| Formula | Space group | System | Theory | Remark | Surface energy γ [J/m²] |
|---|---|---|---|---|---|
| ordered Sn0.5Ge0.5Te(110) | P4/mmm | 6.1 Å film | LDA | doubtful: it includes the strain energy of another functional's geometry | 0.29 |
| SnGeSeTe | R3m | (11-20) surface, 8.3 Å film | PBEsol | - | 0.33 |
| HfSe2 | P21/c | (001) surface, 12.9 Å film | PBEsol | - | 0.72 |
| MoO4Ta(001) | P2_1/c | 5.0 Å film | PET-MAD-S 1.6 (machine-learned potential) | - | 1.43 |
| As2BaCoFe(100) | I-4m2 | 3.9 Å film | BLYP | doubtful: it includes the strain energy of another functional's geometry | 0.87 |
| zinc-blende indium(III) nitride(110) | - | 14.3 Å film | PBE | - | 1.26 |
| thorite (thorium orthosilicate) | - | (110) surface, 5.0 Å film | PBEsol | - | 1.14 |
| ordered ZnS0.5Se0.5(11-20) | P3m1 | 3.9 Å film | PET-OMat-S+D3(BJ) (machine-learned potential) | - | 0.48 |
| fergusonite yttrium niobate(110) | - | 14.4 Å film | optB88-vdW | doubtful: it includes the strain energy of another functional's geometry | 1.38 |
| CdPbSeTe(11-20) | P3m1 | 6.9 Å film | PBE | - | 0.16 |
| monoclinic GaInO3(100) | C2/m | 12.7 Å film | r²SCAN | - | 0.59 |
| ordered Ga0.6Al0.4P0.2Sb0.8(100) | Imm2 | 6.4 Å film | SevenNet-l3i5 (machine-learned potential) | - | 0.48 |
| CaSb2Zr(11-20) | R-3m | 4.2 Å film | SevenNet-0 (machine-learned potential) | - | 0.71 |
| ordered HgS0.5Se0.25Te0.25(010) | Cm | 6.5 Å film | PBEsol | - | 0.20 |
| AuGaLi2(110) | F-43m | 8.7 Å film | LDA | doubtful: it includes the strain energy of another functional's geometry | 0.98 |
| HfSiSe | P4/nmm | (100) surface, 7.1 Å film | PBEsol | doubtful: it includes the strain energy of another functional's geometry | 1.82 |